Computed values

Compound  Space group  Theory  Result
RbLaPuCl6  P-31c, no. 163  r2SCAN+rVV10 shifted to the HSE06 gap  refractive index at 589 nm (across c) 2.51; refractive index at 589 nm (along c) 1.71
CsSr2TaO5  Immm, no. 71  r2SCAN shifted to the HSE06 gap  refractive index at 589 nm (along a) 1.93; refractive index at 589 nm (along b) 1.95; refractive index at 589 nm (along c) 2.01
AlCrWO6  P-31c, no. 163  r2SCAN+U shifted to the HSE06 gap  refractive index at 589 nm (across c) 2.37; refractive index at 589 nm (along c) 2.34
NaTlCeF6  P-31c, no. 163  r2SCAN shifted to the HSE06 gap  refractive index at 589 nm (across c) 1.60; refractive index at 589 nm (along c) 1.58
dilithium imide  Pnma, no. 62  r2SCAN shifted to the HSE06 gap  refractive index at 589 nm (along a) 1.90; refractive index at 589 nm (along b) 1.83; refractive index at 589 nm (along c) 1.87
α-CsSO2F  Pnma  r2SCAN shifted to the HSE06 gap  refractive index at 589 nm (along a) 1.54; refractive index at 589 nm (along b) 1.63; refractive index at 589 nm (along c) 1.57
RbIBrF  R3m, no. 160  r2SCAN+rVV10 shifted to the HSE06 gap  refractive index at 589 nm (across c) 1.57; refractive index at 589 nm (along c) 2.14
CsCOF3  P21/c  r2SCAN shifted to the HSE06 gap  refractive index at 589 nm (nearly perpendicular to the ab plane) 1.43; refractive index at 589 nm (along b) 1.44; refractive index at 589 nm (at 9° from a) 1.46
α-zinc pyrovanadate  -  r2SCAN shifted to the HSE06 gap  refractive index at 589 nm (nearly perpendicular to the bc plane) 2.03; refractive index at 589 nm (along b) 2.15; refractive index at 589 nm (at 6° from c) 2.17
Rb3Au2TlSb2  Pm, no. 6  r2SCAN+rVV10 shifted to the HSE06 gap  refractive index at 589 nm (at 9° from a) 3.36; refractive index at 589 nm (nearly perpendicular to the ab plane) 3.37; refractive index at 589 nm (along b) 4.04
KLiCeS3  P21/m, no. 11  r2SCAN+rVV10 shifted to the HSE06 gap  refractive index at 589 nm (at 30° from a) 2.22; refractive index at 589 nm (along b) 2.61; refractive index at 589 nm (at 44° from c) 2.63
KMgGaF6  Imma, no. 74  r2SCAN shifted to the HSE06 gap  refractive index at 589 nm (along a) 1.38; refractive index at 589 nm (along b) 1.37; refractive index at 589 nm (along c) 1.38
Ag3In(IO3)6  P-1, no. 2  r2SCAN shifted to the HSE06 gap  refractive index at 589 nm (nearly perpendicular to the bc plane) 2.05; refractive index at 589 nm (at 18° from c) 2.10; refractive index at 589 nm (at 33° from b) 2.17
palladium(II) iodate  Pbca, no. 61  r2SCAN+rVV10 shifted to the HSE06 gap  refractive index at 589 nm (along a) 2.32; refractive index at 589 nm (along b) 2.21; refractive index at 589 nm (along c) 2.34
PuBr3·6H2O  P2/c, no. 13  r2SCAN+rVV10 shifted to the HSE06 gap  refractive index at 589 nm (at 22° from a) 1.61; refractive index at 589 nm (along b) 1.62; refractive index at 589 nm (at 59° from c) 1.63
C18H24F12N8NiP2  P-1, no. 2  r2SCAN+rVV10 shifted to the HSE06 gap  refractive index at 589 nm (at 42° from a) 1.54; refractive index at 589 nm (at 31° from b) 1.69; refractive index at 589 nm (at 15° from c) 1.72
TiVO4  I41md, no. 109  r2SCAN+U shifted to the HSE06 gap  refractive index at 589 nm (across c) 2.72; refractive index at 589 nm (along c) 2.69
sodium yttrium oxide  C2/c, no. 15  r2SCAN shifted to the HSE06 gap  refractive index at 589 nm (nearly perpendicular to the bc plane) 1.81; refractive index at 589 nm (along b) 1.85; refractive index at 589 nm (at 9° from c) 1.87
Y2I3  C2/m, no. 12  r2SCAN+rVV10 shifted to the HSE06 gap  refractive index at 589 nm (nearly perpendicular to the ab plane) 2.26; refractive index at 589 nm (at 6° from a) 2.31; refractive index at 589 nm (along b) 4.56
Cs2CaZnAs2  Ibam, no. 72  r2SCAN+rVV10 shifted to the HSE06 gap  refractive index at 589 nm (along a) 3.19; refractive index at 589 nm (along b) 2.93; refractive index at 589 nm (along c) 3.22
C8H16N2O2S2  P21/c  r2SCAN+rVV10 shifted to the HSE06 gap  refractive index at 589 nm (at 4° from a) 1.69; refractive index at 589 nm (along b) 1.70; refractive index at 589 nm (nearly perpendicular to the ab plane) 1.92
RbU(BO3)2  R-3, no. 148  r2SCAN+U shifted to the HSE06 gap  refractive index at 589 nm (across c) 1.83; refractive index at 589 nm (along c) 1.69
TlYGeS4  P21/m  r2SCAN+rVV10 shifted to the HSE06 gap  refractive index at 589 nm (along b) 2.55; refractive index at 589 nm (at 34° from a) 2.56; refractive index at 589 nm (at 16° from c) 2.66
CeTeO5  C2/c, no. 15  r2SCAN shifted to the HSE06 gap  refractive index at 589 nm (along b) 2.05; refractive index at 589 nm (along c) 2.07; refractive index at 589 nm (perpendicular to the bc plane) 2.30